DFT results

r²SCAN predicts that MoSi2 (I4/mmm) (C11b structure, in compression along [100], other stresses relaxed) has a length of the most stretched Si–Si bond at 0% compressive strain of 2.575 Å, a length of the most stretched Si–Si bond at 0.8% compressive strain of 2.579 Å, a length of the most stretched Si–Si bond at 2% compressive strain of 2.584 Å, a length of the most stretched Si–Si bond at 4% compressive strain of 2.594 Å, a length of the most stretched Si–Si bond at 6% compressive strain of 2.606 Å and a length of the most stretched Si–Si bond at 8% compressive strain of 2.619 Å. r²SCAN predicts that Si (No. 227) ((111)[11-2] shear at a constant hydrostatic pressure of 4 GPa, other stress components relaxed, stress and strain relative to the hydrostatic state) has a Si–Si distance for the most elongated Si–Si neighbor pair under 38.5% shear strain of 2.385 Å and a Si–Si distance for the most elongated Si–Si neighbor pair under 42% shear strain of 2.392 Å. r²SCAN gives TiSi2 (No. 70) (C54 structure, axes b < a < c, in biaxial tension in (001), equal strains in the plane, free along its normal) a length of the most stretched Si–Si bond at 0% biaxial strain of 2.678 Å, a length of the most stretched Si–Si bond at 0.8% biaxial strain of 2.700 Å, a length of the most stretched Si–Si bond at 2% biaxial strain of 2.733 Å, a length of the most stretched Si–Si bond at 4% biaxial strain of 2.797 Å, a length of the most stretched Si–Si bond at 6% biaxial strain of 2.876 Å and a length of the most stretched Si–Si bond at 8% biaxial strain of 2.967 Å. r²SCAN gives CoSi2 (No. 225) (C1 (fluorite) structure, hydrostatic pressure held at 8 GPa, pulled along [100] with the remaining stresses relaxed to that hydrostatic state, stress and strain zeroed after pressurization) (remark: run without spin, though a magnetic state lies lower at the highest stress) a length of the most stretched Si–Si bond at 0% tensile strain of 2.624 Å, a length of the most stretched Si–Si bond at 1% tensile strain of 2.650 Å, a length of the most stretched Si–Si bond at 2.5% tensile strain of 2.689 Å, a length of the most stretched Si–Si bond at 5% tensile strain of 2.755 Å, a length of the most stretched Si–Si bond at 7.5% tensile strain of 2.820 Å and a length of the most stretched Si–Si bond at 10% tensile strain of 2.886 Å. r²SCAN gives WSi2 (No. 139) (C11b, compression ∥ [001], all other σij = 0) (remark: past the first instability in r2SCAN) a length of the most stretched Si–Si bond at 30% compressive strain of 2.703 Å.